Calculations on an MFM capacitor at V = 0 (film: Pca21 Hf₀.₅Zr₀.₅O₂ (001), both electrodes: Mo (110)) (8-cation-plane ordered-alloy film, bcc Mo electrodes strained to the film's in-plane lattice, abrupt monodomain model, P referenced to cubic fluorite, top electrode's interfacial plane replaced by Al, polarization directed away from the top interface) with TASK on r2SCAN+rVV10 geometries (remark: not checked against measurements; an electrode reconstructed) yield a shift of the top interface's electron barrier from the unmodified interface's of -0.29 eV.